First-principles data

gas-phase dissociation SiH2(vinyl) → SiH2 + C2H3 / CCSD(T)//ωB97X-D3(BJ) (remark: not checked against measurements) / dissociation energy at 0 K: 3.16 eV
the gas-phase dissociation HOCH2CH2OH → HOCHCH2OH + H, parent molecule: ethylene glycol / r²SCAN-D4//ωB97X-D3(BJ) (remark: not checked against measurements) / dissociation energy at 0 K: 3.74 eV
the gas-phase dissociation VO(OiPr)3 → VO(OiPr)2 + OiPr / r²SCAN-D4//ωB97X-D3(BJ) (remark: not checked against measurements) / dissociation energy at 0 K: 3.92 eV
gas-phase dissociation SiH3(iBu) → SiH3 + iBu / B2GP-PLYP-D3(BJ)//ωB97X-D3(BJ) (remark: not checked against measurements) / dissociation energy at 0 K: 3.55 eV
gas-phase dissociation Y(OMe) → Y + OCH3 / CCSD(T)//ωB97X-D3(BJ) (remark: not checked against measurements; an atom's spin-orbit lowering may be too small) / dissociation energy at 0 K: 5.31 eV
gas-phase dissociation MgCl(NHtBu) → MgCl + NHtBu / PBE0-D3(BJ)//ωB97X-D3(BJ) (remark: not checked against measurements) / dissociation energy at 0 K: 3.09 eV
unimolecular decomposition of IrH2F(g) to IrH2(g) and F(g) / PBE0-D3(BJ)//ωB97X-D3(BJ) (remark: not checked against measurements) / dissociation energy at 0 K: 3.94 eV
unimolecular decomposition of TiF(NH3)(g) to Ti(NH3)(g) and F(g) / CCSD(T)//ωB97X-D3(BJ) (remark: not checked against measurements; a ground state's spin is unsure) / dissociation energy at 0 K: 6.01 eV
gas-phase dissociation Ru(C4H6)(CO) → Ru(CO) + 1,3-C4H6, ligand: butadiene / r²SCAN-D4//ωB97X-D3(BJ) (remark: not checked against measurements) / dissociation energy at 0 K: 2.68 eV
the gas-phase dissociation P(iPr)Cl2 → PCl2 + iPr / PBE0-D3(BJ)//ωB97X-D3(BJ) (remark: not checked against measurements) / dissociation energy at 0 K: 2.66 eV
gas-phase dissociation ZrCl(OMe) → Zr(OMe) + Cl / CCSD(T)//ωB97X-D3(BJ) (remark: not checked against measurements; a ground state's spin is unsure) / dissociation energy at 0 K: 4.99 eV
unimolecular decomposition of NbI2(g) to NbI(g) and I(g) / ωB97M-V//ωB97X-D3(BJ) (remark: not checked against measurements; includes a large, rough spin-orbit shift) / dissociation energy at 0 K: 3.37 eV
gas-phase dissociation InMe(OiPr) → In(OiPr) + CH3 / B2GP-PLYP-D3(BJ)//ωB97X-D3(BJ) (remark: not checked against measurements) / dissociation energy at 0 K: 0.54 eV
gas-phase dissociation GaMe2(SiH3) → GaMe2 + SiH3 / CCSD(T)//ωB97X-D3(BJ) (remark: not checked against measurements) / dissociation energy at 0 K: 2.98 eV
the gas-phase dissociation TaF5(NH3) → TaF4(NH3) + F / B2GP-PLYP-D3(BJ)//ωB97X-D3(BJ) (remark: not checked against measurements) / dissociation energy at 0 K: 6.37 eV
Fe(CO)4(PH3) → Fe(CO)3(PH3) + CO (gas phase) / PBE0-D3(BJ)//ωB97X-D3(BJ) (remark: not checked against measurements; the double hybrid and the other functionals disagree; a ground state's spin is unsure) / dissociation energy at 0 K: 1.53 eV